DFT results

## Zr2MoCu (P4/mmm)
HSE results
enthalpy of formation: -0.08 eV per atom

## Cs2Ca2AsP (P4mm)
vdW-DF results
enthalpy of formation: -1.06 eV per atom

## Ta2AuAl (P4/mmm)
HSE results
enthalpy of formation: -0.21 eV per atom

## NaLi5TePo2 (Imm2)
optB88-vdW results
remark: doubtful: the cell isn't fully relaxed
enthalpy of formation: -0.96 eV per atom